Computed values

1. CH3O adsorbate on Rh(111) predosed with 1.3 hfac per square nanometre, 1.57 nm² cell, hfac: hexafluoroacetylacetonate: rev-vdW-DF2 Bader charge on the adsorbate (net) -0.36 e, ΔWF on adsorption -0.28 eV, highest adsorbate normal-mode frequency (harmonic approximation) 3038 1/cm